{"formula": "Al4 Ga3 In1 La2", "sg": "Amm2", "case": "uniaxially strained by +1.6% along [001]", "xc": "SCAN", "density of states within about 0.2 eV of the Fermi level [states/eV per atom]": 0.483}
{"formula": "Cu3 Ni1", "sg": "Pmm2", "case": "lattice fixed to that of Cu3Al", "xc": "revTPSS", "density of states within about 0.2 eV of the Fermi level [states/eV per atom]": 0.482, "mean Fermi velocity [10⁵ m/s]": 4.654}